| Formula | Space group | System | Theory | Remark | Migration barrier at +2% biaxial strain in the (001) plane in the most favourable orientation [eV] |
|---|---|---|---|---|---|
| zinc-blende GaP | F-43m | Ge migration by the interstitial mechanism, path: the lowest for long-range travel, charge +2 | r²SCAN | a rival form or path lies close; it may have changed its form; not checked against measurements | 1.127 |